Calculated properties

Q: What does DFT (LDA) give for CoAl$_2$ in P-3m1?
A: The lowest optical phonon frequency at Γ (imaginary shown as negative) is 178.8 cm^-1.

Q: What does PET-OMat-S (machine-learned potential) give for WTiSi$_2$ in Pmc2$_1$?
A: The lowest optical phonon frequency at Γ (imaginary shown as negative) is 100.6 cm^-1.

Task: estimate the MACE-MPA-0 (machine-learned potential) result for CoCuIn in P63/mmc.
Answer: lowest optical phonon frequency at Γ (imaginary shown as negative) -31.75 cm^-1

Q: What does PET-MAD-S 1.6 (machine-learned potential) give for Mg$_3$SnSe$_2$Te$_2$ in Pmmm?
A: The lowest optical phonon frequency at Γ (imaginary shown as negative) is -99.50 cm^-1.

Q: What does DFT-PBE give for AlBNP in P3m1 (5 GPa)?
A: The lowest optical phonon frequency at Γ (imaginary shown as negative) is 181.1 cm^-1.

Task: estimate the SevenNet-0 (machine-learned potential) result for FeGa$_2$Te$_4$ in P-42m (remark: not the ground state).
Answer: lowest optical phonon frequency at Γ (imaginary shown as negative) 46.66 cm^-1

Task: estimate the PBE+rVV10L result for Mn$_3$RhN in Pm-3m (6 GPa).
Answer: lowest optical phonon frequency at Γ (imaginary shown as negative) -123.0 cm^-1

Q: What does SevenNet-l3i5 (machine-learned potential) give for Ge$_2$SnTiO$_6$ in Pmm2?
A: The lowest optical phonon frequency at Γ (imaginary shown as negative) is -132.1 cm^-1.

Task: estimate the SevenNet-0 (machine-learned potential) result for Mg2SeSO8 in Amm2.
Answer: lowest optical phonon frequency at Γ (imaginary shown as negative) 119.8 cm^-1

Task: estimate the DFT-PBEsol result for BaSrTi2O6 in Amm2.
Answer: lowest optical phonon frequency at Γ (imaginary shown as negative) -50.86 cm^-1, mean clamped-ion dielectric constant 6.172 and n$_∞$ (orientational average) 2.484
In the lab, Ba0.5Sr0.5TiO3 (alloy, Pm-3m) shows an electronic permittivity of 5.43 (298 K, square of refractive index, film deposited at 25% OMR, refractive index squared) and a refractive index of 2.45 (film, at 470 nm, 298 K).

Task: estimate the PBE+D3(BJ) result for CuBi$_2$ in I4/mmm (at the lattice parameters of CuIn$_2$).
Answer: lowest optical phonon frequency at Γ (imaginary shown as negative) 16.33 cm^-1

Task: estimate the EAM (force field) result for Co$_2$NiAg in R3m.
Answer: lowest optical phonon frequency at Γ (imaginary shown as negative) 61.57 cm^-1

Task: estimate the MACE-MPA-0 (machine-learned potential) result for Fe$_6$Zn$_2$BN in P4/mmm.
Answer: lowest optical phonon frequency at Γ (imaginary shown as negative) 89.71 cm^-1

Q: What does DFT-PBEsol give for GeSi3 in R3m (+1% biaxial strain in the (0001) plane)?
A: The lowest optical phonon frequency at Γ (imaginary shown as negative) is 88.85 cm^-1.

Task: estimate the GFN1-xTB (tight binding) result for Al$_6$P$_5$As in P-4m2.
Answer: lowest optical phonon frequency at Γ (imaginary shown as negative) 65.65 cm^-1

Q: What does MACE-MPA-0 (machine-learned potential) give for Fe$_4$Pt$_5$Ni$_7$ in P-4m2?
A: The lowest optical phonon frequency at Γ (imaginary shown as negative) is 61.53 cm^-1.